Simulation summary

According to HISS, interstitial H near the Al<sub>2</sub>O<sub>3</sub>–InP(001) interface (In-terminated InP) (0.5 Å into the amorphous Al2O3 from interface 2, the lower cation-terminated (001) face of InP against Al2O3, bonded to 1 O at charge +1) (remark: one site in one model; shallow levels aren't counted; includes a wider rearrangement of the stack) has a charge state stable throughout the band gap of InP of 1 e.